Computed values

DFT-HSE06 run on GaZn₂SrGe in No. 107 finished: lowest optical phonon at the zone centre (negative if imaginary) = 72.94 cm⁻¹
DFT-r2SCAN run on GaLa₂Si₃ in No. 5 finished: lattice constant a = 6.169 Å, lattice constant b = 13.98 Å, lattice constant c = 4.332 Å, density = 5.389 g/cm³, mean distance to the nearest neighbour = 2.617 Å, mean distance from Si to its 3 nearest neighbours = 2.421 Å